First-principles data

We ran r2SCAN on MoMn4Ir (F-43m) and found that its Mn NQCC (absolute value) is 30.0 MHz and its Mn NQR frequency ν_NQR (highest line) is 9.01 MHz.